crystal & space group & system & functional & remark & result \\
\hline
aluminium nitride (AlN) & - & Li$_{\mathrm{Al}}$–Mg$_{\mathrm{Al}}$ complex, charge -1, spin 1, about Cs symmetry, nucleus: Mg with 4 N at 2.01 to 2.05 Å, part of the defect, 2.02 Å from the atom with the most spin & DD-PBE0 on HSE06 geometries & - & C$_{Q}$(²⁵Mg) 5.53 MHz; net unpaired spin inside the atomic Voronoi polyhedron 0.003 electrons \\
4H-carborundum & - & As$_{\mathrm{Si}}$–Mg$_{\mathrm{Si}}$ complex, 4H polytype, charge +1, spin 1, on the hexagonal site of Si and the quasi-cubic site of Si, about Cs symmetry, nucleus: Mg with 4 C at 2.07 to 2.13 Å, part of the defect, 2.13 Å from the atom with the most spin & DD-PBE0 on HSE06 geometries & - & C$_{Q}$(²⁵Mg) -10.6 MHz; net unpaired spin inside the atomic Voronoi polyhedron 0.097 electrons \\
rutile titanium(IV) oxide & - & F$_{\mathrm{O}}$–Mg$_{\mathrm{Ti}}$ complex, charge 0, spin 1/2, about C1 symmetry, nucleus: Mg with 1 F at 2.01 Å and 5 O at 2.02 to 2.06 Å, part of the defect, 2.06 Å from the atom with the most spin & DD-PBE0 on HSE06 geometries & this charge is never the stable one & C$_{Q}$(²⁵Mg) 4.26 MHz; net unpaired spin inside the atomic Voronoi polyhedron -0.003 electrons \\
magnesium monoxide (MgO) & - & Li$_{\mathrm{Mg}}$–N$_{\mathrm{O}}$ complex, charge +3, spin 1/2, about Cs symmetry, nucleus: Mg with 6 O at 2.03 to 2.38 Å, 3.3 Å from the atom with the most spin, mean of 2 alike & DD-PBE0 on HSE06 geometries & - & C$_{Q}$(²⁵Mg) 7.69 MHz; net unpaired spin inside the atomic Voronoi polyhedron 0.003 electrons \\
cubic carbon (C) & Fd-3m, cubic & Mg$_{\mathrm{C}}$–Si$_{\mathrm{C}}$ complex, charge +1, spin 1/2, about Cs symmetry, nucleus: Mg with 9 C at 1.82 to 2.12 Å and 1 Si at 2.23 Å, part of the defect, 1.85 Å from the atom with the most spin & HSE06 hybrid DFT & probably depends on the cell's size & C$_{Q}$(²⁵Mg) -9.41 MHz; quadrupole asymmetry parameter 0.61; net unpaired spin inside the atomic Voronoi polyhedron 0.024 electrons; p contribution to the site's PAW-sphere spin magnetisation 0.010 electrons; d-orbital spin population in the atom's PAW sphere 0.012 electrons \\